DFT results

Ta3Tl (P4/mmm) was studied in hybrid DFT (HSE06), where its energy of formation equals 0.15 eV per atom.
Nb<sub>2</sub>Ti<sub>2</sub>CN<sub>2</sub> (No. 44) was studied in DFT (PBEsol), where its energy of formation equals -1.23 eV per atom.
MgGa<sub>2</sub>HfO<sub>6</sub> (No. 146) (uniaxial [11-20] strain of +2.4%, laterally clamped) was studied in DFT (PBEsol), where its lowest optical phonon at the zone centre (negative if imaginary) equals 132.7 cm⁻¹, its mean electronic relative permittivity equals 4.371 and its long-wavelength refractive index (mean over directions) equals 2.091.
Within rVV10, Nb4C2SeSTe2 (Cm) (+1% biaxial strain in the (100) plane) is found to have an energy relative to the unstrained cell of 2.851 meV/atom and a mean in-plane stress, positive in tension of 2.442 GPa.
Nb<sub>2</sub>ReZn (No. 123) was studied in MS0, where its energy of formation equals -0.11 eV per atom.
Within DFT (r2SCAN), BaCaZnCd (No. 216) (remark: doubtful) is found to have a resistivity at 300 K of 53.7 μΩ cm.
SrMgPdGe<sub>2</sub> (No. 119) was studied in WC, where its density of states within about 0.2 eV of the Fermi level equals 0.329 states/eV per atom.
HfWS<sub>2</sub>Te<sub>2</sub> (No. 187) was studied in DFT (PBEsol) (remark: doubtful: it includes the strain energy of another functional's geometry), where its energy of formation equals -0.81 eV per atom.
Within PET-MAD-S 1.6 (machine-learned potential), In<sub>2</sub>Ga<sub>3</sub>As<sub>2</sub>Sb<sub>3</sub> (No. 44) is found to have a shear modulus (Hill average) of 27.56 GPa, a Young's modulus (Hill average) of 70.00 GPa, a Poisson's ratio (Hill average) of 0.270, a Vickers hardness (empirical estimate) of 4.161 GPa, a longitudinal speed of sound in a polycrystal of 3.980 km/s and a transverse speed of sound in a polycrystal of 2.234 km/s.
BaSnN2 (I-42d) was studied in hybrid DFT (HSE06), where its volume equals 18.4 Å³ per atom.
Within DFT (PBEsol), Ti<sub>2</sub>TaMo<sub>3</sub> (No. 65) (uniaxially strained by +1% along [100]) is found to have a volume of 15.7 Å³ per atom.
Within DFT (PBEsol), FeRhSi<sub>2</sub> (No. 123) is found to have a lowest optical phonon at the zone centre (negative if imaginary) of 116.2 cm⁻¹.
Rb<sub>2</sub>CaMgF<sub>6</sub> (No. 225) (under an applied pressure of 4.5 GPa) was studied in hybrid DFT (HSE06), where its computed band gap equals 9.55 eV.
Within HISS, AgYSSe (No. 160) is found to have a lowest optical phonon at the zone centre (negative if imaginary) of 37.31 cm⁻¹.
MgYPt4 (F-43m) (on the lattice of MgYNi4) was studied in DFT (PBEsol), where its mean distance to the nearest neighbour equals 2.575 Å and its mean distance from the Pt site to its 6 nearest neighbours equals 2.441 Å.
In<sub>2</sub>Al<sub>3</sub>Sb<sub>5</sub> (No. 119) was studied in DFT (PBEsol), where its transverse speed of sound in a polycrystal equals 2.276 km/s and its elastic Debye temperature equals 239.5 K.
Within hybrid DFT (HSE06), thallium niobate (No. 99) is found to have a lattice constant a of 3.805 Å, a lattice constant c of 5.724 Å, a density of 6.920 g/cm³ and a mean distance to the nearest neighbour of 2.067 Å.
CaScZn<sub>4</sub> (No. 47) (ε<sub>biax</sub> = +1% in the (001) plane) was studied in DFT (r2SCAN), where its lattice constant a equals 3.372 Å, its lattice constant b equals 4.436 Å, its lattice constant c equals 7.652 Å, its density equals 5.028 g/cm³, its mean distance to the nearest neighbour equals 2.678 Å and its shortest distance from Ca to its first shell of neighbours equals 3.097 Å.
Within hybrid DFT (HSE06), BaSrMgTe3 (Cmcm) is found to have a computed band gap of 2.39 eV.
Within DFT (PBEsol), LaY<sub>2</sub>Sn (No. 99) is found to have a bulk modulus of 51 GPa.
InCuSn (No. 216) was studied in DFT (PBEsol), where its lowest optical phonon at the zone centre (negative if imaginary) equals 120.6 cm⁻¹, its electron-phonon coupling constant λ equals 0.416 and its electrons' mean free path at 300 K equals 13.35 nm.
Ba<sub>2</sub>ZnO<sub>3</sub> (No. 62) was studied in hybrid DFT (HSE06), where its computed band gap equals 4.09 eV.
Within r2SCAN+SOC, ZnY<sub>3</sub>C (No. 221) (remark: doubtful: the average over energy may be far from the value at the Fermi level itself, and can even change the other way) is found to have a density of states within about 0.2 eV of the Fermi level of 1.290 states/eV per atom.
Sr<sub>2</sub>CuAg<sub>3</sub>Te<sub>4</sub> (No. 21) was studied in hybrid DFT (HSE06), where its volume equals 27.2 Å³ per atom.